Calculated properties

## La2UO3Te2 [P4/nmm]
r2SCAN results
remark: the magnetic order is undecided
largest atomic moment: 1.80 μB
magnetisation: 0.14 T
size of the spin polarisation at Fermi level: 32 %
lead of parallel spins over the best other order: 4 meV per magnetic atom